Simulation summary

GGA-PBE predicts that a (010)-oriented surface of HfWO4 in Cmmm, no. 65 (slab thickness = 3.5 Å) has a density of states within about 0.2 eV of the Fermi energy of 0.467 states/eV per atom.

GGA-PBE gives a (0001)-oriented surface of 4H hexagonal Ag (slab thickness = 16.3 Å) a density of states within about 0.2 eV of the Fermi energy of 0.290 states/eV per atom.

optB88-vdW gives a thin film exposing the (001) face of TiCu2 (approximately 9 Å thick, indexed in the unit cell of the ordered structure) a density of states within about 0.2 eV of the Fermi energy of 0.727 states/eV per atom.

GGA-PBE gives Co4Cu in Immm, no. 71 a density of states within about 0.2 eV of the Fermi energy of 0.949 states/eV per atom, a spin polarization near the Fermi level of -67.06 % and a maximum spin magnetic moment on a single atom of 1.616 μB.

GGA-PBE gives a (0001)-oriented surface of hcp Co (slab thickness = 18.1 Å) a density of states within about 0.2 eV of the Fermi energy of 0.892 states/eV per atom, a spin polarization near the Fermi level of -66.30 % and a maximum spin magnetic moment on a single atom of 1.737 μB.

vdW-DF-cx gives a 2D slab of NbSSe in R3m, no. 160 (1-layer-thick film) a density of states within about 0.2 eV of the Fermi energy of 0.931 states/eV per atom.

GGA-PBEsol predicts that a (010)-oriented surface of NiAl3 in P21/m, no. 11 (slab thickness = 7.2 Å) (remark: doubtful) has a density of states within about 0.2 eV of the Fermi energy of 0.506 states/eV per atom.

r²SCAN+rVV10 predicts that Co2NiSi6 in P-3m1, no. 164 has a density of states within about 0.2 eV of the Fermi energy of 0.209 states/eV per atom.

vdW-DF-C09 gives a (10-10)-oriented surface of L11 NiCu (slab thickness = 3.6 Å) a density of states within about 0.2 eV of the Fermi energy of 1.472 states/eV per atom.

GGA-PBE gives a (100)-oriented surface of Li2Mg in Cmcm, no. 63 (slab thickness = 12.2 Å) a density of states within about 0.2 eV of the Fermi energy of 0.621 states/eV per atom.

LDA gives a thin film exposing the (10-10) face of Fe2Ni (parent-cubic {211} orientation, thickness of about 10 Å, with replacement of the outermost iron by ruthenium) a density of states within about 0.2 eV of the Fermi energy of 1.562 states/eV per atom, a spin polarization near the Fermi level of -15.89 % and a maximum spin magnetic moment on a single atom of 2.466 μB.

GGA-PBE predicts that the (100) surface of TiVO4 in I-4m2 (5.7 Å film) has a density of states within about 0.2 eV of the Fermi energy of 0.272 states/eV per atom, a spin polarization near the Fermi level of 76.46 % and a maximum spin magnetic moment on a single atom of 0.637 μB.

r²SCAN gives simple cubic Ge in Pm-3m a density of states within about 0.2 eV of the Fermi energy of 0.438 states/eV per atom and an avg. Fermi velocity v_F of 14.68 10⁵ m/s.

GGA-PBE gives the (10-10) surface of Hf2TiN3 in P-3m1 (5.5 Å film) a density of states within about 0.2 eV of the Fermi energy of 0.393 states/eV per atom.

vdW-DF-cx predicts that a 2D slab of NbMoSe4 in Cm, no. 8 (N = 2 layers) has a density of states within about 0.2 eV of the Fermi energy of 0.649 states/eV per atom.

GGA-PBEsol predicts that HfTa in R-3m has a density of states within about 0.2 eV of the Fermi energy of 1.352 states/eV per atom and an avg. Fermi velocity v_F of 5.102 10⁵ m/s.

RPBE gives a thin film exposing the (111) face of Zr (about 10 Å thick, with tantalum in place of the outermost zirconium) a density of states within about 0.2 eV of the Fermi energy of 1.837 states/eV per atom.

AM05 gives a (11-20)-oriented surface of WMoSb2 in P-6m2, no. 187 (slab thickness = 5.4 Å) a density of states within about 0.2 eV of the Fermi energy of 0.620 states/eV per atom.

GGA-PBE gives a thin film exposing the (100) face of Pt2Pd3 (parent-cubic {211} orientation, thickness of about 8 Å, with replacement of the outermost palladium by zinc) a density of states within about 0.2 eV of the Fermi energy of 1.175 states/eV per atom.

GGA-PBE gives a (11-20)-oriented surface of TaTiSi2 in R-3m, no. 166 (slab thickness = 7.1 Å) a density of states within about 0.2 eV of the Fermi energy of 0.740 states/eV per atom.

GGA-PBEsol predicts that Hf3S4 in C2/m, no. 12 has a density of states within about 0.2 eV of the Fermi energy of 0.362 states/eV per atom.

GGA-PBEsol gives a (11-20)-oriented surface of TaNbN2 in P-6m2, no. 187 (slab thickness = 8.9 Å) a density of states within about 0.2 eV of the Fermi energy of 0.545 states/eV per atom.

optB88-vdW predicts that a (100)-oriented surface of LaRhSi3 in I4mm, no. 107 (slab thickness = 6.4 Å) (remark: doubtful) has a density of states within about 0.2 eV of the Fermi energy of 0.422 states/eV per atom.

GGA-PBEsol predicts that a (001)-oriented surface of alpha-Al (slab thickness = 10.0 Å) (remark: doubtful) has a density of states within about 0.2 eV of the Fermi energy of 0.435 states/eV per atom.